formula, case, method, remark, result
0.25 ML O(hcp)/Ru(0001)-(2×2), "surface Ru atom (bonded to 9 Ru, and to C of the adsorbate; 1.2 Å below the adsorbate-free surface's top heavy atom) beside the adsorbed product of the step InMe3 → InMe2* + Me*, surface coverage 0.99 nm⁻²", PBEsol ΔSCF on r2SCAN+rVV10 geometries, "its lab check passed, but had no case like this; the product may have lower forms", "Ru 3d5/2 BE (vs. EF, one-point calibration to experiment) 279.66 eV; Ru 3d5/2 BE shift from the substrate signal -0.33 eV"
"hydroxylated α-cristobalite SiO2(101) (single silanols, 4.9 OH/nm²)", "Ru atom (in HORu; bonded to O, and to O of the surface) of the adsorbed product of the step O-Ru(C5H5)* + H2O + H2O → O-Ru(OH)* + CpH + H2O (earlier: RuCp2 binds at O-H and loses Cp as CpH), surface coverage 0.61 nm⁻²", PBEsol ΔSCF on r2SCAN+rVV10 geometries, "its lab check passed, but had no case like this; its calibration, in a metal, may not carry over; the product may have lower forms; less sure, as electrons probably drifted into a level that the hole pulls down; about the mean of a spin-split line; functionals disagree widely; less sure for a transition metal in a compound", "Ru 3d5/2 BE (vs. E_vac of the adsorbate-free surface, one-point calibration to experiment) 287.77 eV"
adsorbate-free Cu(111), "Ru atom (bonded to 8 C, and to Cu of the surface) of intact adsorbed RuCpEt(CO)2, surface coverage 1.14 nm⁻²", PBEsol ΔSCF on r2SCAN+rVV10 geometries, "its lab check passed, but had no case like this; its calibration, in a metal, may not carry over; less sure for a transition metal in a compound", "Ru 3d5/2 BE (vs. EF, one-point calibration to experiment) 280.63 eV"
"bare θ-TaN(0001), ending in Ta", "Ru atom (bonded to 3 Ta of the surface) of reacted RuO4 (split into Ru (on Ta) and 4 × O (on Ta)), surface coverage 1.12 nm⁻²", r2SCAN ΔSCF on r2SCAN+rVV10 geometries, "its lab check passed, but had no case like this; the surface is metastable, as it has a lower form; its calibration, in a metal, may not carry over; other products may be lower; less sure for a transition metal in a compound", "Ru 3d5/2 BE (vs. EF, one-point calibration to experiment) 279.20 eV"